Calculated properties

r2SCAN+rVV10 run on (001)-oriented ferroelectric BaTiO3 film (P4mm) sandwiched between short-circuited VN(001) electrodes, 17 cation planes thick, ending in BaO, rock-salt VN strained to fit the film, abrupt single-domain model, at the interface that the polarization points toward (remark: not checked against measurements) finished: areal density of contacts between barium in the film and vanadium in the electrode = 31.8 per nm², minimum distance between Ba in the film and V in the electrode = 3.22 Å, avg. contact length, film Ba to electrode V = 4.01 Å, areal density of contacts between barium in the film and nitrogen in the electrode = 25.4 per nm², minimum distance between Ba in the film and N in the electrode = 3.41 Å, ⟨d⟩ of Ba(film)–N(electrode) contacts = 3.41 Å